{"compound": "aluminium nitride (AlN)", "space_group": "#186", "system": "Fe replacing Al at the I1 fault, (0001) plane,, charge state 0", "method": "DFT (r2SCAN)", "net atomic charge of Fe from Bader analysis, site nearest the fault plane [e]": 1.52, "nearest-neighbor distance of Fe on the site nearest the fault plane [Å]": 1.956, "net atomic charge of Fe from Bader analysis, far from the fault [e]": 1.53, "distance between Fe and its closest neighboring atom, far from the fault [Å]": 1.956, "relaxation volume far from the fault [Å³]": 2.6}
{"compound": "one Fe atom on a free-standing pristine NbS2 monolayer with the trigonal prismatic 1H structure", "system": "adsorbed state, relaxed", "method": "rev-vdW-DF2", "QTAIM charge of Fe [e]": 0.68, "Hirshfeld magnetic moment of Fe [μB]": 2.81, "net spin moment [μB]": 4.82, "distance of closest approach between Fe and S atoms [Å]": 2.15, "distance of closest approach between Fe and Nb atoms [Å]": 2.84}
{"compound": "individual Fe atom on a free-standing 1H-WSe2 membrane with a single-atom W vacancy", "system": "adsorption from the upper side, relaxed", "method": "r2SCAN+rVV10", "QTAIM charge of Fe [e]": 0.80, "Hirshfeld magnetic moment of Fe [μB]": 2.42, "net spin moment [μB]": 2, "distance of closest approach between Fe and Se atoms [Å]": 2.42}
{"compound": "one Fe atom on free-standing monolayer h-BN with a 21.8° tilt boundary of pentagons and heptagons, with N-N bonds", "system": "where it lands from above", "method": "r2SCAN+rVV10", "QTAIM charge of Fe [e]": 0.10, "Hirshfeld magnetic moment of Fe [μB]": 3.88, "net spin moment [μB]": 4, "distance of closest approach between Fe and N atoms [Å]": 2.30}
{"compound": "excess Fe atom in non-crystalline SiO2", "system": "net charge -1, mean of per-cell minimum-energy sites", "method": "DFT (r2SCAN)", "remark": "a learned potential made the glass", "QTAIM charge of Fe [e]": 0.59, "net spin moment [μB]": 3}
{"compound": "Fe adatom on free-standing graphene with a divacancy", "system": "adsorbed state, relaxed", "method": "r2SCAN+rVV10", "QTAIM charge of Fe [e]": 1.24, "Hirshfeld magnetic moment of Fe [μB]": 3.17, "net spin moment [μB]": 4, "distance of closest approach between Fe and C atoms [Å]": 1.94}
{"compound": "molybdenum (Mo)", "space_group": "#229", "system": "iron on a lattice site", "method": "DFT (r2SCAN)", "q_Bader(Fe) [e]": 0.01, "magnetic moment on the Fe atom [μB]": 2.90, "defect relaxation volume [Å³]": -2.9, "shortest iron-molybdenum distance [Å]": 2.73}
{"compound": "copper (Cu)", "space_group": "#225", "system": "Fe substituting for Cu at an extrinsic stacking fault (ESF) on (111)", "method": "DFT (r2SCAN)", "remark": "an electronic state is unsure", "net atomic charge of Fe from Bader analysis, site nearest the fault plane [e]": 0.43, "nearest-neighbor distance of Fe on the site nearest the fault plane [Å]": 2.534, "net atomic charge of Fe from Bader analysis, far from the fault [e]": 0.42, "distance between Fe and its closest neighboring atom, far from the fault [Å]": 2.537, "relaxation volume far from the fault [Å³]": 1.3}
{"compound": "ruthenium monoaluminide (RuAl)", "space_group": "#221", "system": "vacancy-mediated iron diffusion, replacing ruthenium, with a ruthenium-site vacancy as its partner", "method": "DFT (r2SCAN)", "net atomic charge of Fe from Bader analysis, lowest-energy state [e]": -0.15, "local magnetic moment on Fe in the most stable configuration [μB]": 2.78, "defect relaxation volume in the ground state [Å³]": -0.6, "minimum Fe-Al distance in the ground state [Å]": 2.63, "minimum Fe-Ru distance in the ground state [Å]": 2.75}
{"compound": "titanium(III) nitride (TiN)", "space_group": "#225", "system": "vacancy-mediated iron diffusion, replacing titanium, with a titanium-site vacancy as its partner", "method": "DFT (r2SCAN)", "Bader charge on Fe at the saddle point [e]": 0.97, "magnetic moment of Fe at the transition state [μB]": 2.77, "relaxation volume at the saddle point [Å³]": 3.2, "nearest iron-nitrogen distance at the transition state [Å]": 1.97, "nearest iron-titanium distance at the transition state [Å]": 2.43}
{"compound": "single Fe atom on unsupported 1H-phase MoS2 monolayer with one substitutional O at an upper-face S site", "system": "adsorption from the upper side, relaxed", "method": "r2SCAN+rVV10", "QTAIM charge of Fe [e]": 0.86, "Hirshfeld magnetic moment of Fe [μB]": 2.73, "net spin moment [μB]": 2, "distance of closest approach between Fe and O atoms [Å]": 2.02, "distance of closest approach between Fe and S atoms [Å]": 2.16, "distance of closest approach between Fe and Mo atoms [Å]": 2.53}
{"compound": "Al3Sc", "space_group": "Pm-3m", "system": "Fe migration by the vacancy mechanism, on Al's site, paired with a vacancy of Al", "method": "DFT (r2SCAN)", "net atomic charge of Fe from Bader analysis, lowest-energy state [e]": -0.73, "local magnetic moment on Fe in the most stable configuration [μB]": 2.49, "defect relaxation volume in the ground state [Å³]": -3.7, "minimum Fe-Al distance in the ground state [Å]": 2.77, "minimum Fe-Sc distance in the ground state [Å]": 2.87}